crystal, case, functional, remark, initial-state O 1s core-level binding energy shift relative to the O average in the defect-free film [eV], initial-state O 1s core-level binding energy shift relative to the same atom in the defect-free structure [eV]
amorphous form of InGaZnO₄, "O atom (bonded to 3 In and 1 Ga; 3.92 Å from the defect) at interstitial H (charge +1; as a hydroxyl; nearest metals Zn at 2.3 Å, Ga at 2.5 Å, Zn at 2.6 Å, Ga at 2.7 Å and Zn at 3.4 Å)", r2SCAN, "not checked against measurements; a learned potential made the glass; without the cell's charged background, about 0.2 eV higher per unit of positive charge; with the core hole its sign may differ", 0.06, 0.12